InGaZnO4 (space group P2/m), P on O's site, Ga and Zn ordered in rows, charge +2, spin 1/2, on the O site with 2 Ga and 2 Zn at a mean 2.03 Å, about C1 symmetry | DD-PBE0 on HSE06 geometries (remark: this charge is never the stable one) | net spin on all the Ga atoms: 0.05 electrons | net spin on all the In atoms: 0.01 electrons | net spin on all the O atoms: 0.33 electrons | net spin on all the P atoms: 0.49 electrons | net spin on all the Zn atoms: 0.12 electrons